compound; case; method; remark; Bader charge of C (ground state) [e]; Bader charge of C (with the core hole, counting its charge) [e]; adsorbate's gain of Bader electrons with the core hole (which overstates the charge transfer); range of the initial-state C 1s shifts over the like atoms (highest less lowest) [eV]
α-cristobalite SiO2(101) with 4.9 single silanols per nm²; "C atom (in C6H20HfN3O3Zr; bonded to 3 H and N; one of 6 alike) of the adsorbed product of the step Zr-O-H* + Hf(NMe2)4 → Zr-O-Hf(NMe2)3* + HNMe2 (earlier: ZrCl4 binds at O-H and loses Cl as HCl, then H2O replaces the grafted group's Cl with OH, releasing HCl (three times)), coverage 0.61 per nm²"; r²SCAN on r²SCAN+rVV10 geometries; the product may have lower forms; 0.43; -0.76; 0.08; 0.41